Calculated properties

1. amorphous InGaZnO4 quenched at 3 K/ps, Ga atom (bonded to 4 O; 3.51 Å from the defect) at an O vacancy (charge +2; the missing O was bonded to 2 In and 1 Zn; nearest metals In at 2.2 Å, Zn at 2.5 Å, Ga at 2.9 Å, In at 3.4 Å and Zn at 3.5 Å): HSE06 on r2SCAN geometries (remark: such values missed their lab check; a learned potential made the glass) ⁷¹Ga quadrupole coupling C_Q (eQV_zz/h) 24.5 MHz
2. a-In-Ga-O (cation ratio In:Ga = 1:5), Ga atom (bonded to 5 O; to 4 O without the defect; 3.30 Å from the defect) at an O vacancy holding one H (charge -1; as H on metal; the missing O was bonded to 3 Ga; nearest metals Ga at 1.8 Å, Ga at 1.9 Å, Ga at 2.2 Å, Ga at 3.3 Å and Ga at 3.9 Å): LAK on r2SCAN geometries (remark: such values missed their lab check; a learned potential made the glass; metals trap two of the electrons, and in HSE06 such forms are almost never as stable as charge +1) ⁷¹Ga quadrupole coupling C_Q (eQV_zz/h) -27.4 MHz